Simulation summary

Calculations on CaCdGe (P4/nmm) with HSEsol yield a lowest optical phonon at the zone centre (negative if imaginary) of 83.59 cm⁻¹. With LAK, we obtain for RhMnTiGe (F-43m) a mean electron mass of 3.28 m_e.